First-principles data

S5SeSn4Te2 (Pm), O replacing S (site 3 of 5), 1 of 10 replaced by HSE06+D3(BJ) → average DOS within approximately ±0.4 eV of the Fermi level 0.133 states/eV per atom
CaCdO2 (P4/mmm) by PBEsol → average DOS within approximately ±0.4 eV of the Fermi level 0.090 states/eV per atom
CeZnPO (R-3m), neutral P vacancy, 32-atom cell by PBEsol → average DOS within approximately ±0.4 eV of the Fermi level 1.653 states/eV per atom, spin polarisation in the vicinity of the Fermi level 69.27 %, total spin moment m_s of the cell 7.593 μ_B, maximum spin magnetic moment on a single atom 0.731 μ_B
HfN6NbTi4 (P4mm), Zr replacing Hf, 1 of 4 replaced by PBEsol → average DOS within approximately ±0.4 eV of the Fermi level 0.413 states/eV per atom